Simulation summary

Compound, Symmetry, Method, Result
VMoCl4, P2/c, r²SCAN+U+rVV10, mass density 3.33 g cm⁻³; E_compound − E_competing phases 131 meV per atom
VSbO5, C2/c, r2SCAN, mass density 4.16 g cm⁻³; E_compound − E_competing phases -36 meV per atom; E_coh 5.04 eV atom⁻¹
K2Ni3S4, Fddd, r²SCAN+rVV10, mass density 3.50 g cm⁻³; E_compound − E_competing phases -56 meV per atom; E_coh 4.07 eV atom⁻¹
CsBaCuF5, C2/c, r2SCAN, mass density 4.07 g cm⁻³; E_compound − E_competing phases 134 meV per atom; E_coh 4.29 eV atom⁻¹
Mn2CH2, P-3m1, r2SCAN, mass density 5.88 g cm⁻³; E_coh 3.73 eV atom⁻¹; DOS(EF) 0.414 per eV per atom
Sr2CoTaO6, Fm-3m, r²SCAN+U, mass density 7.23 g cm⁻³; E_compound − E_competing phases -21 meV per atom
W2Ge, I4/mcm, r2SCAN, mass density 15.97 g cm⁻³; E_coh 6.27 eV atom⁻¹; DOS(EF) 0.71 per eV per atom
K2Ca2Ir2O9, C2, r2SCAN, mass density 5.78 g cm⁻³; E_compound − E_competing phases 34 meV per atom; E_coh 4.75 eV atom⁻¹